Calculations on the (001) surface of NaBaPd (Pnma) with r²SCAN yield a surface energy of 0.40 J/m2.